First-principles data

## Si-for-Ir substitution at the coincidence-site-lattice interface of IrAl(110) with O-terminated α-quartz SiO2(0001), substituting on the most compressed Ir site, one solute atom per 1.27 nm², matched at 10:6 surface cells, rotated by 0°, SiO2 strained by 1.4% and -0.6%
r²SCAN results
remark: not checked against measurements; an idealized interface, with no sites tried inside the SiO2; the partner has distorted; the host has moments that may be an artifact
segregation energy relative to a substitutional site in bulk IrAl (negative = favorable segregation): -2.91 eV

## Cu substituting for Ir at the coincidence interface of IrAl(110) with Ta-terminated WC-type TaN(0001), one solute atom per 1.14 nm², with TaN strained -0.4% and -4.2% to fit a 9:16 surface-cell match at 5.9° rotation
r²SCAN results
remark: not checked against measurements; an idealized interface, with no sites tried inside the TaN
min E_seg vs. substitutional solute in bulk IrAl (E_seg < 0: segregation favored): 0.08 eV

## Co substituting for Al at the Σ5 (310)[001] symmetric tilt grain boundary in IrAl with the CsCl structure, 1 solute atom per 0.85 nm²
PBEsol results
remark: not checked against measurements
min E_seg vs. substitutional solute in bulk IrAl (E_seg < 0: segregation favored): -0.17 eV